DFT results

WSi2 [No. 139], C11b crystal, stretched equibiaxially in the (110) plane, thickness unconstrained by r²SCAN (remark: past the first instability in r2SCAN) => lowest phonon frequency at 10% biaxial strain (small-supercell wavevectors, translational modes excluded, negative if imaginary) -2.55 THz, lowest phonon frequency at 12% biaxial strain (small-supercell wavevectors, translational modes excluded, negative if imaginary) -4.04 THz
Ge(111) surface with each topmost Ge atom bonded to one H atom, etch step (*Ge)SiH2F + H2O(g) → *GeH + SiH2F(OH)(g) (H2O breaking the last Si-Ge back bond), 1.25 nm² surface cell by transition-state theory on RPBE//r2SCAN+rVV10 (remark: r2SCAN+rVV10 missed its lab check on barriers) => log10 of the elementary-step rate per free surface site in s⁻¹ from the gas at p = 1 Torr and T = 25 °C -17.3, log10 of the elementary-step rate per free surface site in s⁻¹ from the gas at p = 1 Torr and T = 250 °C -9.3, log10 of the elementary-step rate per free surface site in s⁻¹ from the gas at p = 1 Torr and T = 600 °C -5.0
amorphous InGaZnO4, O atom (bonded to 1 In, 1 Ga and 1 Zn; 3.62 Å from the defect) at an O vacancy holding one H (charge -1; as H on metal; the missing O was bonded to 2 In and 1 Ga; nearest metals In at 1.9 Å, In at 2.5 Å, Ga at 3.1 Å, Ga at 3.7 Å and Ga at 3.8 Å) by HSE06 on r2SCAN geometries (remark: such values missed their lab check; a learned potential made the glass; it may ionize in a larger cell; metals trap two of the electrons, and in HSE06 such forms are almost never as stable as charge +1) => ¹⁷O quadrupolar coupling constant C_Q 6.02 MHz
a-InGaZnO (In:Ga:Zn = 4:2:3), In atom (bonded to 5 O; to 4 O without the defect; 2.92 Å from the defect) at interstitial H (charge -1; as a hydroxyl; nearest metals Zn at 2.5 Å, Zn at 2.5 Å, In at 2.6 Å, In at 2.9 Å and In at 3.0 Å) by LAK on r2SCAN geometries (remark: such values missed their lab check, which had only other elements; a learned potential made the glass; it may ionize in a larger cell; metals trap two of the electrons, and in HSE06 such forms are almost never as stable as charge +1) => C_Q(¹¹⁵In) 93 MHz
a-HfO2 (6.7 OH/nm²), reaction SiPh(OMe)3 → SiPh(OMe)2* + OMe* (SiPh(OMe)3 = trimethoxy(phenyl)silane), 1.19 nm² supercell by HSE06-D3(BJ)//r2SCAN+rVV10 (remark: r2SCAN+rVV10 missed its lab check on barriers; a lower path may exist; a proton moves first, over the path's highest saddle; one patch of a glass that a learned potential made) => transition-state energy of a proton's move on adsorption (relative to the separated reactants) -1.29 eV
ZrSi2(021) slab [No. 63], outer planes as cut: Zr/Si/Si/Si at depths of 0.0/0.7/1.0/2.0 Å, axes: 3.7 × 14.8 × 3.7 Å by r2SCAN+rVV10//rev-vdW-DF2 (remark: not checked against measurements) => work function φ 3.4 eV [experimental value: ZrSi2 (Cmcm): work function 3.9 eV (approximate mid-value of reported values)]
ZrBr2 + Cl⁺ dissociation channel of isolated ZrClBr2⁺ by ωB97M-V//ωB97X-D3(BJ) (remark: not checked against measurements) => energy change on dissociation at 0 K 10.43 eV
a-InGaZnO (In:Ga:Zn = 2:1:1), O atom (bonded to 1 In, 1 Ga and 1 Zn; 3.32 Å from the defect) at interstitial H (charge -1; as a hydroxyl; nearest metals Ga at 2.4 Å, In at 2.7 Å, In at 2.9 Å, Zn at 2.9 Å and In at 3.1 Å) by LAK on r2SCAN geometries (remark: such values missed their lab check; a learned potential made the glass; the structure isn't a minimum in HSE06; it may ionize in a larger cell; metals trap two of the electrons, and in HSE06 such forms are almost never as stable as charge +1; includes a lasting rearrangement of the glass) => ¹⁷O quadrupolar coupling constant C_Q 5.21 MHz
Al3Nb [I4/mmm], randomly placed interstitial O atoms, D022 structure, 6.2 per 100 lattice sites by r2SCAN on PBEsol geometries => approx. Al share of PDOS(EF) 8 %, approx. Nb share of PDOS(EF) 89 %, approx. O share of PDOS(EF) 3 %
H-covered Si(110), band of the Si-H stretch of SiH bonded to Ge and two Si (one mode per cell) at the reacting site before the step H* + H* → H2(g) (at two bonded surface atoms (Ge-H and Ge-H)), 1.3 nm² cell by r2SCAN+rVV10 => average bond length for the stretching mode 1.494 angstrom, Cartesian force constant of the bonded pair projected onto the bond axis 15.9 eV/Å²
O interstitial in an amorphous In-Ga mixed oxide (In:Ga = 1:5 by moles of metal), at a site where it rests at charge 0 as a peroxide ion, with O bonded to Ga at 1.94 Å, Ga at 1.95 Å, and O bonded to Ga at 1.94 Å, Fermi level at the conduction band minimum, against ½O2 by HISS (remark: a learned potential made the glass; not checked against measurements, and a related check on crystals missed; one site in one model; includes a lasting rearrangement of the glass) => formation energy in charge state -2 -2.03 eV
Mo(CO) adsorbed on Mo(111) by r2SCAN+rVV10//rev-vdW-DF2 (remark: the same calculation in rev-vdW-DF2 missed its lab check) => formation energy w.r.t. Mo(s) + CH4(g) + H2O(g) + H2(g) 1.28 eV
gas-phase reaction Hf(MeCp)2Me(OMe) → Hf(MeCp)2(OMe) + Me by a collision-limit estimate on ωB97M(2)//PBE0-D3(BJ) (remark: not checked against measurements) => common logarithm of an upper bound on the high-pressure-limit rate constant in s⁻¹ at 200 °C -12.1, common logarithm of an upper bound on the high-pressure-limit rate constant in s⁻¹ at 300 °C -6.8, common logarithm of an upper bound on the high-pressure-limit rate constant in s⁻¹ at 400 °C -3.1
Ru(acac)2 on Ru(0001) precovered with 15.7 × 10¹⁴ Si atoms/cm², 1.59 nm² cell, acac: acetylacetonate by RPBE//rev-vdW-DF2 (remark: the same calculation in rev-vdW-DF2 missed its lab check on clean surfaces; the search may have missed a lower arrangement of the layer; it binds differently on the clean surface) => coverage-induced change in adsorption energy from the clean surface (positive if weaker) -2.35 eV
a-InGaZnO (In:Ga:Zn = 3:1:1), H atom (neighbours In at 1.81 Å (which has 4 O), Ga at 1.85 Å (4 O); nearest O at 2.28 and 2.51 Å) at interstitial H (charge -1; as H on metal; nearest metals In at 1.8 Å, Ga at 1.9 Å, In at 2.8 Å, In at 3.0 Å and In at 3.2 Å) by HSE06 on r2SCAN geometries (remark: such values missed their lab check, which had only other elements; a learned potential made the glass; usually not the lowest form at this charge) => ²H NMR quadrupolar coupling parameter C_Q 0.062 MHz, EFG asymmetry parameter η 0.24
rock salt-type Al0.75Sc0.25N:Lu (4.17% of cations), zero stress, one Al34Sc12Lu2N48 special quasirandom structure (SQS) by HSE06 on r2SCAN+rVV10 geometries (remark: this method missed its lab check) => calculated band gap Eg (counting any defect levels) 2.6 eV